{"formula": "Ca10CO27P6", "sg": "No. 1", "xc": "r²SCAN", "average Bader volume of Ca [Å^3]": 12.0, "average Bader volume of C [Å^3]": 2.7, "average Bader volume of P [Å^3]": 2.7, "average Bader volume of O [Å^3]": 14.9}
{"formula": "Y4N3F", "sg": "Cmmm", "xc": "r²SCAN", "average Bader volume of Y [Å^3]": 14.0, "average Bader volume of N [Å^3]": 16.3, "average Bader volume of F [Å^3]": 12.5}
{"formula": "Ga8PtLa2", "sg": "No. 123", "xc": "r²SCAN", "average Bader volume of La [Å^3]": 21.3, "average Bader volume of Pt [Å^3]": 23.5, "average Bader volume of Ga [Å^3]": 20.0}
{"formula": "Mg3PtBi", "sg": "P21/m", "xc": "r²SCAN", "average Bader volume of Mg [Å^3]": 7.6, "average Bader volume of Pt [Å^3]": 36.9, "average Bader volume of Bi [Å^3]": 53.7}
{"formula": "C13H17NO4S", "sg": "No. 4", "xc": "r²SCAN+rVV10", "average Bader volume of C [Å^3]": 9.6, "average Bader volume of H [Å^3]": 6.4, "average Bader volume of O [Å^3]": 15.9, "average Bader volume of N [Å^3]": 14.3, "average Bader volume of S [Å^3]": 4.1}
{"formula": "CmHO", "sg": "No. 216", "xc": "r²SCAN", "average Bader volume of Cm [Å^3]": 17.9, "average Bader volume of O [Å^3]": 14.5, "average Bader volume of H [Å^3]": 8.4}
{"formula": "PbBaO2", "sg": "No. 14", "xc": "r²SCAN", "average Bader volume of Ba [Å^3]": 24.6, "average Bader volume of Pb [Å^3]": 24.6, "average Bader volume of O [Å^3]": 15.8}
{"formula": "Co5Ta4As5", "sg": "No. 82", "xc": "r²SCAN", "average Bader volume of Ta [Å^3]": 13.9, "average Bader volume of Co [Å^3]": 13.1, "average Bader volume of As [Å^3]": 20.1}
{"formula": "NiPdZn2", "sg": "P4/mmm", "xc": "r²SCAN", "average Bader volume of Ni [Å^3]": 12.5, "average Bader volume of Pd [Å^3]": 16.3, "average Bader volume of Zn [Å^3]": 11.3}
{"formula": "PdY3Na3O8", "sg": "No. 166", "xc": "r²SCAN", "average Bader volume of Na [Å^3]": 8.4, "average Bader volume of Y [Å^3]": 12.7, "average Bader volume of Pd [Å^3]": 11.8, "average Bader volume of O [Å^3]": 16.5}
{"formula": "TiAl4La4SrO15", "sg": "No. 51", "xc": "r²SCAN", "average Bader volume of Sr [Å^3]": 15.1, "average Bader volume of La [Å^3]": 16.7, "average Bader volume of Al [Å^3]": 3.1, "average Bader volume of Ti [Å^3]": 6.5, "average Bader volume of O [Å^3]": 11.8}
{"formula": "Co5Si2B", "sg": "No. 140", "xc": "r²SCAN", "average Bader volume of Co [Å^3]": 10.2, "average Bader volume of Si [Å^3]": 10.5, "average Bader volume of B [Å^3]": 7.2}